Computed values

interstitial H in amorphous In2O3 (in cells of 150 atoms) | HSE06 (relaxed in HSE06) (remark: a learned potential made the glass; not checked against measurements; the RPA puts such levels lower in energy; some of its traps are shallow in r2SCAN, and may ionise in a larger cell) | standard deviation over sites of the transition level (+1/-1) 0.34 eV | standard deviation over sites of the transition level (+1/-1, after any downhill hop at each charge) 0.33 eV